Relaxed structures from a DFT study of these cases, among others:
- the reaction 1/2 Br2(g) → Br(surface) on initially bare Mo(100), after adsorbing 1.3 Br per nm²
- the reaction Br(g) → Br(surface) on initially bare Mo(100), after adsorbing 1.3 Br per nm²
- the reaction HBr(g) → Br(surface) + 1/2 H2(g) on initially bare Mo(100), after adsorbing 1.3 Br per nm²
- the removal of one surface atom as Mo(g) on initially bare Mo(100), after adsorbing 1.3 Br per nm²
- the removal of one surface atom as Mo(g) on bare Mo(100)
- the reaction 1/2 Br2(g) → Br(surface) on initially bare Mo(100), after adsorbing 2.5 Br per nm²
- the reaction Br(g) → Br(surface) on initially bare Mo(100), after adsorbing 2.5 Br per nm²
- the reaction HBr(g) → Br(surface) + 1/2 H2(g) on initially bare Mo(100), after adsorbing 2.5 Br per nm²

They can include metastable forms and reference structures, such as a clean host or a free molecule. Learned potentials proposed many of the starting structures, and made any amorphous part.

The starting surface (Mo56, net moment 6.7 μB), relaxed in r2SCAN+rVV10 with the first 16 atoms held:
56
Lattice="8.8926 0 0 0 8.8926 0 0 0 29" pbc="T T F"
Mo 2.223 0 2
Mo 6.67 0 2
Mo 0 2.223 2
Mo 4.446 2.223 2
Mo 2.223 4.446 2
Mo 6.67 4.446 2
Mo 0 6.67 2
Mo 4.446 6.67 2
Mo 0 0 3.572
Mo 4.446 0 3.572
Mo 2.223 2.223 3.572
Mo 6.67 2.223 3.572
Mo 0 4.446 3.572
Mo 4.446 4.446 3.572
Mo 2.223 6.67 3.572
Mo 6.67 6.67 3.572
Mo 2.222 0 5.12
Mo 6.668 0 5.119
Mo 0.002 2.223 5.12
Mo 4.448 2.223 5.12
Mo 2.222 4.446 5.12
Mo 6.668 4.446 5.12
Mo 0.002 6.67 5.12
Mo 4.448 6.669 5.119
Mo -0.001 0 6.702
Mo 4.446 0 6.703
Mo 2.224 2.223 6.702
Mo 6.67 2.223 6.703
Mo -0.001 4.446 6.702
Mo 4.446 4.446 6.703
Mo 2.224 6.67 6.703
Mo 6.67 6.67 6.703
Mo 2.219 0 8.27
Mo 6.666 0 8.27
Mo 0.004 2.223 8.27
Mo 4.45 2.223 8.27
Mo 2.22 4.446 8.27
Mo 6.666 4.446 8.27
Mo 0.004 6.67 8.27
Mo 4.45 6.67 8.27
Mo 4.428 0 9.856
Mo 8.874 0 9.856
Mo 2.242 2.223 9.856
Mo 6.688 2.223 9.856
Mo 4.428 4.446 9.855
Mo 8.874 4.446 9.856
Mo 2.242 6.67 9.856
Mo 6.688 6.67 9.856
Mo 1.979 0 11.302
Mo 6.426 -0.001 11.301
Mo 0.245 2.224 11.302
Mo 4.69 2.224 11.301
Mo 1.979 4.446 11.302
Mo 6.426 4.446 11.301
Mo 0.244 6.67 11.301
Mo 4.69 6.669 11.301

The surface at one coverage (BrMo56, net moment 6.8 μB), relaxed in r2SCAN+rVV10 with the first 16 atoms held:
57
Lattice="8.8926 0 0 0 8.8926 0 0 0 29" pbc="T T F"
Mo 2.223 0 2
Mo 6.67 0 2
Mo 0 2.223 2
Mo 4.446 2.223 2
Mo 2.223 4.446 2
Mo 6.67 4.446 2
Mo 0 6.67 2
Mo 4.446 6.67 2
Mo 0 0 3.572
Mo 4.446 0 3.572
Mo 2.223 2.223 3.572
Mo 6.67 2.223 3.572
Mo 0 4.446 3.572
Mo 4.446 4.446 3.572
Mo 2.223 6.67 3.572
Mo 6.67 6.67 3.572
Mo 6.67 0.001 5.118
Mo 0.002 2.225 5.119
Mo 4.444 2.225 5.119
Mo 2.223 4.442 5.118
Mo 6.67 4.443 5.115
Mo 0.001 6.671 5.119
Mo 4.445 6.671 5.119
Mo 2.223 8.891 5.123
Mo 0.002 0.001 6.708
Mo 4.445 0.001 6.707
Mo 2.223 2.22 6.711
Mo 6.67 2.222 6.707
Mo 0.002 4.446 6.703
Mo 4.444 4.446 6.702
Mo 2.223 6.67 6.708
Mo 6.67 6.671 6.701
Mo 6.67 0.015 8.263
Mo 4.447 2.223 8.27
Mo 8.891 2.223 8.269
Mo 2.224 4.437 8.268
Mo 6.669 4.439 8.254
Mo 0.01 6.674 8.264
Mo 4.436 6.675 8.263
Mo 2.224 8.888 8.283
Mo 6.669 6.67 9.779
Mo 0 0.01 9.868
Mo 4.447 0.011 9.868
Mo 2.224 2.199 9.87
Mo 6.669 2.207 9.875
Mo 4.452 4.461 9.856
Mo 8.887 4.46 9.856
Mo 2.224 6.635 9.866
Mo 4.45 2.46 11.297
Mo 8.889 2.459 11.296
Mo 2.223 4.225 11.288
Mo 6.668 4.329 11.29
Mo 4.5 6.901 11.337
Mo 8.838 6.9 11.338
Mo 2.224 8.594 11.326
Mo 6.67 8.637 11.314
Br 6.667 6.543 13.186

The surface at one coverage (Br2Mo56, net moment 7.3 μB), relaxed in r2SCAN+rVV10 with the first 16 atoms held:
58
Lattice="8.8926 0 0 0 8.8926 0 0 0 29" pbc="T T F"
Mo 2.223 0 2
Mo 6.67 0 2
Mo 0 2.223 2
Mo 4.446 2.223 2
Mo 2.223 4.446 2
Mo 6.67 4.446 2
Mo 0 6.67 2
Mo 4.446 6.67 2
Mo 0 0 3.572
Mo 4.446 0 3.572
Mo 2.223 2.223 3.572
Mo 6.67 2.223 3.572
Mo 0 4.446 3.572
Mo 4.446 4.446 3.572
Mo 2.223 6.67 3.572
Mo 6.67 6.67 3.572
Mo 2.225 0 5.116
Mo 6.668 0 5.116
Mo 0 2.225 5.117
Mo 4.446 2.221 5.116
Mo 2.221 4.446 5.116
Mo 6.671 4.446 5.116
Mo 0 6.668 5.116
Mo 4.446 6.671 5.117
Mo 0 0 6.698
Mo 4.446 0 6.725
Mo 2.223 2.223 6.706
Mo 6.67 2.223 6.706
Mo 0 4.446 6.725
Mo 4.446 4.446 6.698
Mo 2.223 6.67 6.706
Mo 6.67 6.67 6.706
Mo 2.244 0 8.262
Mo 6.649 0 8.262
Mo 0 2.244 8.262
Mo 4.446 2.202 8.262
Mo 2.202 4.446 8.262
Mo 6.69 4.446 8.262
Mo 0 6.649 8.262
Mo 4.446 6.69 8.262
Mo 0 0 9.753
Mo 4.447 4.446 9.753
Mo 4.446 0 9.937
Mo 2.223 2.223 9.869
Mo 6.67 2.224 9.869
Mo 0 4.446 9.937
Mo 2.224 6.67 9.869
Mo 6.669 6.669 9.869
Mo 8.889 2.059 11.291
Mo 4.443 2.391 11.292
Mo 2.391 4.444 11.292
Mo 6.506 4.444 11.291
Mo 4.443 6.505 11.291
Mo 8.89 6.837 11.292
Mo 2.06 8.89 11.291
Mo 6.838 8.89 11.292
Br 0.003 0.002 13.189
Br 4.449 4.448 13.189

The surface at one coverage (Br4Mo56, net moment 7.1 μB), relaxed in r2SCAN+rVV10 with the first 16 atoms held:
60
Lattice="8.8926 0 0 0 8.8926 0 0 0 29" pbc="T T F"
Mo 2.223 0 2
Mo 6.67 0 2
Mo 0 2.223 2
Mo 4.446 2.223 2
Mo 2.223 4.446 2
Mo 6.67 4.446 2
Mo 0 6.67 2
Mo 4.446 6.67 2
Mo 0 0 3.572
Mo 4.446 0 3.572
Mo 2.223 2.223 3.572
Mo 6.67 2.223 3.572
Mo 0 4.446 3.572
Mo 4.446 4.446 3.572
Mo 2.223 6.67 3.572
Mo 6.67 6.67 3.572
Mo 2.218 0.001 5.118
Mo 6.666 0.001 5.12
Mo 0.003 2.222 5.117
Mo 4.45 2.224 5.117
Mo 2.219 4.446 5.12
Mo 6.666 4.445 5.117
Mo 0 6.668 5.117
Mo 4.447 6.671 5.116
Mo 0.001 0 6.708
Mo 4.445 0.004 6.707
Mo 2.221 2.225 6.718
Mo 6.668 2.222 6.719
Mo 4.448 4.446 6.708
Mo 8.891 4.443 6.707
Mo 2.22 6.67 6.705
Mo 6.667 6.67 6.706
Mo 2.223 0.008 8.258
Mo 6.671 0.004 8.269
Mo 0.002 2.217 8.269
Mo 4.448 2.231 8.269
Mo 2.225 4.443 8.27
Mo 6.67 4.439 8.258
Mo 4.43 6.668 8.255
Mo 8.876 6.671 8.256
Mo 2.221 6.677 9.796
Mo 6.666 6.662 9.797
Mo 4.449 0.004 9.861
Mo 2.256 2.227 9.863
Mo 6.703 2.22 9.864
Mo 0.002 4.442 9.862
Mo 4.423 4.455 9.876
Mo 8.869 8.884 9.876
Mo 6.423 4.527 11.334
Mo 0.15 6.673 11.318
Mo 4.593 6.669 11.316
Mo 1.975 8.813 11.334
Mo 0.316 2.24 11.357
Mo 4.762 2.205 11.356
Mo 1.932 4.472 11.424
Mo 6.378 8.867 11.425
Br 6.822 6.514 13.181
Br 2.377 6.827 13.182
Br 5.606 1.247 13.632
Br 1.16 3.201 13.631

The surface at one coverage (Br6Mo56, net moment 7.4 μB), relaxed in r2SCAN+rVV10 with the first 16 atoms held:
62
Lattice="8.8926 0 0 0 8.8926 0 0 0 29" pbc="T T F"
Mo 2.223 0 2
Mo 6.67 0 2
Mo 0 2.223 2
Mo 4.446 2.223 2
Mo 2.223 4.446 2
Mo 6.67 4.446 2
Mo 0 6.67 2
Mo 4.446 6.67 2
Mo 0 0 3.572
Mo 4.446 0 3.572
Mo 2.223 2.223 3.572
Mo 6.67 2.223 3.572
Mo 0 4.446 3.572
Mo 4.446 4.446 3.572
Mo 2.223 6.67 3.572
Mo 6.67 6.67 3.572
Mo 4.445 2.223 5.125
Mo 8.892 2.223 5.125
Mo 2.224 4.447 5.125
Mo 6.671 4.447 5.125
Mo 0.001 6.673 5.114
Mo 4.447 6.673 5.113
Mo 2.222 8.889 5.113
Mo 6.669 8.889 5.113
Mo 4.445 0 6.72
Mo 8.891 0 6.72
Mo 2.222 2.226 6.707
Mo 6.669 2.226 6.707
Mo 0.001 4.445 6.708
Mo 4.448 4.445 6.707
Mo 2.224 6.669 6.72
Mo 6.67 6.669 6.72
Mo 4.444 2.207 8.269
Mo 8.891 2.207 8.269
Mo 2.225 4.463 8.27
Mo 6.672 4.463 8.27
Mo 0.001 6.671 8.253
Mo 4.448 6.671 8.253
Mo 2.22 8.889 8.252
Mo 6.667 8.889 8.252
Mo 2.217 2.209 9.805
Mo 6.663 2.209 9.805
Mo 0.006 4.46 9.807
Mo 4.453 4.46 9.807
Mo 4.429 0.007 9.873
Mo 8.876 0.006 9.874
Mo 2.239 6.663 9.873
Mo 6.685 6.663 9.874
Mo 0.13 6.713 11.325
Mo 4.574 6.715 11.325
Mo 2.092 8.849 11.325
Mo 6.536 8.851 11.326
Mo 0.025 2.542 11.428
Mo 4.472 2.542 11.428
Mo 2.196 4.124 11.428
Mo 6.643 4.124 11.428
Br 2.288 2.003 13.171
Br 6.735 2.003 13.171
Br 4.387 4.663 13.171
Br 8.832 4.663 13.171
Br 1.106 7.784 13.533
Br 5.546 7.787 13.533

The surface at one coverage (Br8Mo56, net moment 6.7 μB), relaxed in r2SCAN+rVV10 with the first 16 atoms held:
64
Lattice="8.8926 0 0 0 8.8926 0 0 0 29" pbc="T T F"
Mo 2.223 0 2
Mo 6.67 0 2
Mo 0 2.223 2
Mo 4.446 2.223 2
Mo 2.223 4.446 2
Mo 6.67 4.446 2
Mo 0 6.67 2
Mo 4.446 6.67 2
Mo 0 0 3.572
Mo 4.446 0 3.572
Mo 2.223 2.223 3.572
Mo 6.67 2.223 3.572
Mo 0 4.446 3.572
Mo 4.446 4.446 3.572
Mo 2.223 6.67 3.572
Mo 6.67 6.67 3.572
Mo 2.223 0.002 5.127
Mo 6.671 0 5.127
Mo 0 2.222 5.127
Mo 4.445 2.223 5.127
Mo 2.225 4.446 5.127
Mo 6.669 4.448 5.127
Mo 4.446 6.668 5.127
Mo 8.891 6.67 5.127
Mo 4.443 0.003 6.704
Mo 2.22 2.226 6.713
Mo 6.673 2.22 6.704
Mo 4.449 4.444 6.713
Mo 8.889 4.45 6.704
Mo 2.227 6.666 6.704
Mo 6.667 6.672 6.713
Mo 0.003 8.89 6.713
Mo 2.209 0.009 8.276
Mo 0.014 2.214 8.276
Mo 4.437 2.238 8.276
Mo 2.232 4.432 8.276
Mo 6.655 4.455 8.276
Mo 4.461 6.66 8.276
Mo 8.884 6.684 8.276
Mo 6.678 8.878 8.276
Mo 6.641 2.252 9.768
Mo 0.028 4.418 9.768
Mo 2.195 6.698 9.768
Mo 4.475 8.864 9.768
Mo 8.872 0.02 9.857
Mo 2.243 2.203 9.857
Mo 4.426 4.466 9.857
Mo 6.69 6.649 9.857
Mo 6.659 0.212 11.388
Mo 4.456 2.011 11.389
Mo 8.68 2.234 11.389
Mo 6.882 4.436 11.389
Mo 2.213 4.659 11.389
Mo 0.01 6.457 11.389
Mo 4.233 6.681 11.389
Mo 2.436 8.882 11.389
Br 6.657 2.235 13.185
Br 0.012 4.434 13.186
Br 2.211 6.681 13.185
Br 4.458 8.881 13.186
Br 1.111 1.111 13.353
Br 3.335 3.335 13.353
Br 5.558 5.558 13.353
Br 7.782 7.781 13.353

A gas (Br5Mo, net moment 1 μB), relaxed in r2SCAN+rVV10:
6
Br5Mo
Mo 0.048 0 0
Br 2.415 -0.038 0.028
Br -1.117 2.092 -0.023
Br -1.184 -2.055 -0.004
Br -0.11 0.012 2.456
Br -0.053 -0.012 -2.458

The surface at one coverage (Br12Mo56, net moment 8 μB), relaxed in r2SCAN+rVV10 with the first 16 atoms held:
68
Lattice="8.8926 0 0 0 8.8926 0 0 0 29" pbc="T T F"
Mo 2.223 0 2
Mo 6.67 0 2
Mo 0 2.223 2
Mo 4.446 2.223 2
Mo 2.223 4.446 2
Mo 6.67 4.446 2
Mo 0 6.67 2
Mo 4.446 6.67 2
Mo 0 0 3.572
Mo 4.446 0 3.572
Mo 2.223 2.223 3.572
Mo 6.67 2.223 3.572
Mo 0 4.446 3.572
Mo 4.446 4.446 3.572
Mo 2.223 6.67 3.572
Mo 6.67 6.67 3.572
Mo 2.223 0.004 5.112
Mo 4.451 2.224 5.132
Mo 8.889 2.226 5.129
Mo 2.224 4.441 5.126
Mo 6.673 4.446 5.129
Mo 0.001 6.669 5.123
Mo 4.441 6.666 5.105
Mo 6.67 8.892 5.131
Mo 8.889 0.004 6.716
Mo 2.22 2.222 6.696
Mo 6.669 2.224 6.686
Mo 4.447 4.447 6.717
Mo 8.891 4.438 6.706
Mo 2.216 6.666 6.709
Mo 6.673 6.666 6.698
Mo 4.446 8.89 6.691
Mo 4.444 6.652 8.23
Mo 2.211 0.001 8.251
Mo 6.686 0.003 8.28
Mo 0 2.219 8.284
Mo 4.466 2.234 8.286
Mo 2.222 4.449 8.274
Mo 6.678 4.443 8.28
Mo 8.881 6.673 8.267
Mo 2.211 2.231 9.774
Mo 6.719 2.226 9.779
Mo 6.623 6.646 9.788
Mo 2.195 6.671 9.83
Mo 0.006 8.84 9.846
Mo 4.46 8.889 9.789
Mo 4.454 4.456 9.857
Mo 8.881 4.451 9.871
Mo 2.352 4.327 11.314
Mo 8.72 6.616 11.284
Mo 4.172 6.813 11.303
Mo 2.492 0.132 11.383
Mo 4.368 2.096 11.356
Mo 6.571 8.672 11.371
Br 7.793 3.301 11.885
Br 0.058 0.225 12.605
Br 4.738 4.571 12.612
Br 2.374 2.291 13.094
Br 5.678 1.202 13.421
Br 1.001 5.337 13.45
Br 6.943 6.803 13.452
Br 3.275 7.811 13.642
Mo 8.405 8.205 15.173
Mo 1.328 7.018 15.466
Br 0.028 1.583 15.86
Br 6.868 7.495 16.887
Br 2.677 8.379 16.943
Br 0.674 5.255 16.962
